With MACE-MPA-0 (machine-learned potential), we obtain for Sc2BC2 (space group I4/mmm) (+1.5% biaxial strain in the (001) plane) a frequency of the lowest Γ-point optical mode (negative values denote imaginary frequencies) of 194.7 cm-1.
With WC, we obtain for Pd7PbP2 (space group I4/mmm) (remark: doubtful) a DOS within ~0.2 eV of EF of 0.430 states/eV per atom.
Calculations on Co6MnTi (space group P4/mmm, No. 123) (+1.5% biaxial strain parallel to (001)) with DFT (PBEsol) (remark: doubtful) yield a DOS within ~0.2 eV of EF of 1.135 states/eV per atom, a near-EF spin polarization of -38.78 %, a largest atomic spin magnetic moment of 2.121 μB, a ΔE vs. the undeformed cell of 3.365 meV/atom and a mean in-plane stress (negative in compression) of 3.017 GPa.
With DFT (PBEsol), we obtain for SnZnP14 (space group Pnma, No. 62) (-1.5% [010] uniaxial strain) a volume per atom of 19.2 Å3/atom.
Calculations on Al2Ga3P4Sb (space group Imm2, No. 44) (+1.5% biaxial strain parallel to (001)) with r2SCAN meta-GGA yield a ΔE vs. the undeformed cell of 3.829 meV/atom and a mean in-plane stress (negative in compression) of 1.898 GPa.
In experiments on Lu2O3 (Ia-3), the band gap is 5.5 eV. Calculations on A-type Lu2O3 (space group P-3m1, No. 164) with r2SCAN meta-GGA yield a calculated band gap of 4.47 eV.
Calculations on ZrTi2Se2Te4 (space group P3m1, No. 156) (-1.6% biaxial strain parallel to (0001)) with HSE06 hybrid DFT yield a DOS within ~0.2 eV of EF of 0.184 states/eV per atom.
With DFT (PBEsol), we obtain for NpCo2Ge2 (space group I4/mmm) a volume per atom of 15.2 Å3/atom.
Measurements on Na3SiTe3 (monoclinic) find a density of 3.7 g/cm³ (directly measured). Calculations on Na3SiTe3 (space group C2/m) with DFT (PBEsol) yield a mass per unit volume of 3.788 g/cc, an average distance from each atom to its closest neighbor of 2.775 Å, a length of lattice vector a of 9.030 Å, a unit-cell edge length b of 12.86 Å, a unit-cell parameter c of 8.295 Å and an angle β between the conventional lattice vectors a and c of 119.1 deg.
Calculations on CsGeN (space group P4/nmm) with r2SCAN meta-GGA (remark: doubtful: the cells may differ in a second way, such as a distortion that only some of them made, so their differences needn't come from the stated change) yield a conduction-band effective mass of 1.55 m₀.
Calculations on SnPt4Sc5 (space group P4/mmm, No. 123) (+2.4% [100] uniaxial strain) with LDA (VWN) yield a DOS within ~0.2 eV of EF of 0.682 states/eV per atom.
With r2SCAN meta-GGA, we obtain for AlGa7N4P4 (space group P3m1, No. 156) a length of lattice vector a of 3.524 Å, a unit-cell parameter c of 23.22 Å, a mass per unit volume of 4.620 g/cc, an average distance from each atom to its closest neighbor of 2.085 Å, a distance from gallium to the closest atom in its first coordination shell of 1.942 Å and a longest Ga bond length in the first coordination shell of 2.355 Å.
With PET-OMAD-S (machine-learned potential), we obtain for ScInS2 (space group P63/mmc) (-1% biaxial strain in the (10-10) plane) a ΔE vs. the undeformed cell of 1.553 meV/atom and a mean in-plane stress (negative in compression) of -1.163 GPa.
Calculations on V2U (space group Fd-3m, No. 227) (+3% [001] uniaxial strain) with r2SCAN meta-GGA yield a mass per unit volume of 11.64 g/cc, an average distance from each atom to its closest neighbor of 2.695 Å, a distance from uranium to the closest atom in its first coordination shell of 2.996 Å, a longest U bond length in the first coordination shell of 3.159 Å and an average strain perpendicular to the loading direction of -0.910 %.
With HLE16, we obtain for In2Se5 (space group Cc, No. 9) (-3% uniaxial deformation along [100], cell otherwise fixed) a harmonic mean of the directional hole effective masses of 1.805 m₀.
Experiment gives Mg2GeO4 (spinel, Fd-3m) an optical gap of 5.1 eV (film, spectroscopic ellipsometry). With r2SCANh, we obtain for Mg2GeO4 (space group I-42d, No. 122) a calculated smallest direct gap of 4.901 eV.